{"compound": "formation of Mo(NH2)Br2* and Br* from Mo(NH2)Br3* on the Mo/N-terminated β-Mo2N(001) slab", "method": "RPBE//rev-vdW-DF2", "remark": "this method puts whole depositions too far uphill", "ΔE of reaction with adsorbates at infinite separation [eV]": 0.26}
{"compound": "cubic InAs", "space_group": "F-43m", "system": "Y_In, at the chemical-potential limit giving the lowest formation energy, Δμ(Y) = -3.67 eV, Δμ(In) = -0.72 eV (elemental references)", "method": "r2SCAN+rVV10 with HSE06 band edges", "remark": "not checked against measurements", "energy of formation for net charge 0 with the electron chemical potential at the VBM [eV]": 1.70, "formation energy for E_F in the middle of the band gap [eV]": 1.70}
{"compound": "amorphous In-Ga-Zn-O (In:Ga:Zn = 5:1:3)", "system": "O atom (neighbours Ga at 1.81 Å (which has 4 O), Zn at 1.94 Å (4 O), In at 2.27 Å (5 O); 2.98 Å from the defect) at an O vacancy (charge +1; the missing O was bonded to 4 In; nearest metals In at 2.0 Å, In at 2.0 Å, In at 2.3 Å, In at 3.6 Å and In at 3.7 Å)", "method": "DFT-r2SCAN", "remark": "not checked against measurements; a learned potential made the glass; it may ionize in a larger cell; this form is never the stable one in HSE06", "¹⁷O isotropic hyperfine coupling constant [MHz]": -49.4, "¹⁷O HFC tensor principal value of least magnitude [MHz]": -40.9, "intermediate-magnitude principal value of the ¹⁷O hyperfine tensor [MHz]": -41.2, "principal ¹⁷O hyperfine coupling constant of largest magnitude [MHz]": -66.2}
{"compound": "MoOCl(a) → MoO(a) + Cl(a) on the Si-terminated (112) face of the tetragonal polymorph of MoSi2", "method": "r2SCAN+rVV10//rev-vdW-DF2", "remark": "this method puts whole depositions too far uphill", "ΔE of reaction with adsorbates at infinite separation [eV]": 0.14}
{"compound": "amorphous In-Ga-Zn-O (In:Ga:Zn = 1:3:2)", "system": "O atom (bonded to 1 In and 2 Ga; 2.97 Å from the defect) at an O vacancy holding one H (charge +1; as H on metal; the missing O was bonded to 1 In, 1 Ga and 2 Zn; nearest metals Ga at 1.7 Å, Zn at 2.1 Å, Zn at 2.3 Å, In at 2.8 Å and Ga at 3.5 Å)", "method": "DFT-r2SCAN", "remark": "not checked against measurements; a learned potential made the glass; without the cell's charged background, about 0.2 eV higher per unit of positive charge; with the core hole its sign may differ", "initial-state O 1s core-level binding energy shift relative to the O average in the defect-free film [eV]": 0.30, "initial-state O 1s core-level shift (CLS) from the same atom's binding energy in the pristine structure [eV]": 0.22}
{"compound": "the aqueous cleavage of the Si-O bond of Si(OSiH3)2(OCH3)-OSiH3 (a cluster model of SiO2) by HF with H3O⁺", "system": "3 further explicit waters, etchant at 1 mol/L, its parts already together, associative path", "method": "ωB97M-V/SMD//B3LYP-D4", "remark": "this method missed its lab check", "activation free energy at 25 °C (largest rise from the reactants or any earlier minimum) [kJ/mol]": 61.8, "log10 of the pseudo-first-order Eyring rate constant per bond in s⁻¹ at 25 °C and 1 mol/L preassociated etchant": 2.0}
{"compound": "Au5Sn", "space_group": "R32", "system": "r2SCAN structure", "method": "DFT-r2SCAN", "product of bulk resistivity and electron mean free path for current along a, with constant mean free path [×10⁻¹⁶ Ω m²]": 11.1, "ρλ along the c axis at constant λ [×10⁻¹⁶ Ω m²]": 15.2, "ρλ product (constant mean free path, from the direction-averaged conductivity) [×10⁻¹⁶ Ω m²]": 12.2}
{"compound": "aqueous [CrCl3(OH)(H2O)2]⁻", "system": "octahedral, quartet", "method": "B3LYP-D4/C-PCM with no outer waters", "highest harmonic vibrational frequency [cm-1]": 3811}
{"compound": "AlTi", "space_group": "P4/mmm", "system": "isolated [110] wire in vacuum, 0.6 nm in diameter,, indices of the four-atom cell, 5 atoms per repeat, as Al3Ti2", "method": "RPBE on rescaled r2SCAN geometries", "remark": "not checked against measurements", "energy per atom relative to the bulk crystal at 0 K (excess atoms referenced to Al metal) [eV atom⁻¹]": 1.125, "excess energy per unit nominal surface area at 0 K with metallic aluminum as the reference for surplus atoms [J/m^2]": 1.65}
{"compound": "aqueous equilibrium [NbO(OH)4(H2O)]⁻ ⇌ [NbO2(OH)3]²⁻ + H2O + H⁺", "method": "ωB97M-V/SMD//B3LYP-D4 with 12 explicit outer waters", "remark": "this method missed its lab check; the method's mean absolute error on like measurements is 1.6 log units", "dissociation constant (pKa, 25 °C)": 11.3, "standard reaction Gibbs energy at 25 °C [kJ/mol]": 64.3}
{"compound": "isolated system of one neutral helium atom and one neutral niobium atom", "system": "head-on approach along the lowest potential curve found, at the stated c.m. energy", "method": "scalar-relativistic MP2", "remark": "not checked against measurements", "internuclear separation at closest approach for E = 1000 eV [angstrom]": 0.2591, "internuclear separation at closest approach for E = 3000 eV [angstrom]": 0.1461}
{"compound": "monoclinic HfO2 (P21/c) alloyed with Si and Ti at 3.12% and 3.12% of the metal sites, respectively", "system": "relaxed lattice parameters and positions (zero stress), one Hf30SiTiO64 SQS, no configurational averaging", "method": "r2SCAN+rVV10", "CN_eff(O)": 3.3, "mean bond length at O sites [angstrom]": 2.099}
{"compound": "β-Ga2O3", "space_group": "C2/m", "system": "Mg on Ga's site, charge -1, on the Ga site with 6 O at 1.94 to 2.07 Å, atom: O with 2 Ga at 1.81 to 1.90 Å and 1 Mg at 2.02 Å, 2.0 Å from the defect", "method": "DFT-r2SCAN", "ground-state Bader charge of O [e]": -1.35, "defect-induced change in the Bader charge on oxygen [e]": -0.05}
{"compound": "amorphous InGaZnO4", "system": "Zn atom (bonded to 4 O; to 5 O without the defect; 2.58 Å from the defect) at an O vacancy (charge +2; the missing O was bonded to 1 In and 3 Zn; nearest metals Zn at 2.0 Å, Zn at 2.1 Å, In at 2.3 Å, Zn at 2.6 Å and In at 3.2 Å)", "method": "HSE06 on r2SCAN geometries", "remark": "such values missed their lab check; a learned potential made the glass", "⁶⁷Zn quadrupolar coupling constant C_Q [MHz]": -15.7}
{"compound": "wurtzite AlN", "system": "C_i, charge +3, spin 1/2, about C3v symmetry, nucleus: Al with 4 N at 1.87 to 1.92 Å, 3.94 Å from the atom with the most spin, mean of 3 alike", "method": "PBEsol on HSE06 geometries", "remark": "this charge is never the stable one; a lower, rearranged state exists; the isotropic part lacks core polarization", "isotropic hyperfine parameter a for ²⁷Al [MHz]": 4.78, "b(²⁷Al) = (A_∥ − A_iso)/2 [MHz]": 0.28}
{"compound": "hydrogenated amorphous silicon-carbon alloy (a-SiC:H) with 42 at.% H (model composition Si40C44H60)", "system": "reaction Si-C + H2 → Si-H + H-C of one molecule with one Si-C bond, single typical site: bond length 1.88 Å, Si under attack with 1 H and 3 C neighbors, departing C with 2 H and 2 Si neighbors at 108°, 111° and 112° to the bond", "method": "r2SCAN+rVV10", "remark": "barely checked against measurements; the glass is a bond-switching model; other bonds change too; probably about 0.2 eV too low, to judge by coupled cluster on molecules", "transition state energy E_TS (referenced to the free gas and pristine glass) [eV]": 2.76, "activation energy E_a from the lowest-energy pre-reaction state at the bond [eV]": 2.56}